{"compound": "Rh(110)/P21/c-Hf0.5Zr0.5O2(001)/Rh(110) heterostructure in short circuit", "system": "8 cation planes thick, ordered alloy, clamped to the polar phase's lattice, twofold axis a along the polar phase's long axis, fcc Rh strained to fit the film, abrupt single-domain model", "method": "TASK on r2SCAN+rVV10 geometries", "remark": "not checked against measurements", "out-of-plane electric field in the film (magnitude) [MV/cm]": 0.2}
{"compound": "ferroelectric orthorhombic (Pca2_1) Hf0.5Zr0.5O2(111) sandwiched between short-circuited Pt(111) electrodes", "system": "6 cation planes thick, ordered alloy, fcc Pt strained to fit the film, abrupt single-domain model, polarization counted from cubic fluorite, with W in place of all the outermost cations and 1 O added for each outermost cation at its top interface, polarized toward the top interface", "method": "RPBE on r2SCAN+rVV10 geometries", "remark": "not checked against measurements; an electrode reconstructed; the film became distorted at an interface", "out-of-plane electric field in the film (negative if it opposes the polarization) [MV/cm]": -2.8}
{"compound": "a shorted capacitor of wurtzite AlN (0001) between Ti-ended TiN(111) electrodes", "system": "8 cation planes thick, rock-salt TiN strained to fit the film, abrupt single-domain model, with 1 N added for each outermost cation at its top interface, polarized toward the top interface", "method": "PBEsol on r2SCAN+rVV10 geometries", "remark": "not checked against measurements", "out-of-plane electric field in the film (negative if it opposes the polarization) [MV/cm]": 4.9}
{"compound": "shorted FeCAP made of (001)-oriented Pca21 Hf0.5Zr0.5O2 and (111)-oriented, titanium-terminated TiN electrodes", "system": "8-cation-plane film, ordered alloy, TiN (rock salt) strained in-plane to the film, abrupt interfaces, single domain, P referenced to cubic fluorite, Pt replacing the metal in the electrode's interfacial plane at the top interface, P pointing away from the top interface", "method": "RPBE on r2SCAN+rVV10 geometries", "remark": "not checked against measurements; an electrode reconstructed; the film became distorted at an interface", "out-of-plane electric field in the film (negative if it opposes the polarization) [MV/cm]": -10.7}
{"compound": "a shorted capacitor of tetragonal (P4mm) PbZr0.5Ti0.5O3 (001) between Co-ended CoAl(001) electrodes", "system": "17 cation planes thick, ending in PbO, ordered alloy, CsCl-type CoAl strained to fit the film, abrupt single-domain model", "method": "LDA on r2SCAN+rVV10 geometries", "remark": "not checked against measurements; sensitive to spin; a band edge may be pinned at the Fermi level", "out-of-plane electric field in the film (negative if it opposes the polarization) [MV/cm]": -2.3}
{"compound": "wurtzite AlN(0001) capacitor with short-circuited Pt(111) electrodes", "system": "8 cation planes thick, fcc Pt strained to fit the film, abrupt single-domain model, with 1/3 N removed and 1/3 O added for each outermost cation at its top interface, polarized away from the top interface", "method": "PBEsol on r2SCAN+rVV10 geometries", "remark": "not checked against measurements; an electrode reconstructed", "out-of-plane electric field in the film (negative if it opposes the polarization) [MV/cm]": 0.6}
{"compound": "wurtzite AlN(0001) thin film sandwiched between TiC(110) electrodes under short-circuit conditions", "system": "8 cation layers thick, rock-salt TiC strained to match the film, single domain", "method": "TASK on r2SCAN+rVV10 geometries", "remark": "not checked against measurements; an electrode reconstructed; an interface reacted", "out-of-plane electric field in the film (negative if it opposes the polarization) [MV/cm]": -2.7}
{"compound": "ferroelectric orthorhombic (Pca2_1) Hf0.5Zr0.5O2(111) sandwiched between short-circuited Ir(111) electrodes", "system": "6 cation planes thick, ordered alloy, fcc Ir strained to fit the film, abrupt single-domain model, polarization counted from cubic fluorite, with 1 O removed for each outermost cation at its top interface, polarized toward the top interface", "method": "TASK on r2SCAN+rVV10 geometries", "remark": "not checked against measurements", "out-of-plane electric field in the film (negative if it opposes the polarization) [MV/cm]": -5.5}